DFT results

Task: estimate the r2SCAN+D4 result for LuAgSSe in R-3m.
Answer: cell volume per atom 22 Å³/atom

Task: estimate the HSE06 result for Ta2Pt3 in I4/mmm, No. 139.
Answer: theoretical bandgap 0.0 eV